Computed values

Crystal	Space group	Functional	Theoretical min. direct gap [eV]	lab value
stannite Cu2ZnGeS4	I-42m	PBE+rVV10L	0.481	band gap 2.25 eV (stannite, 300 K, direct)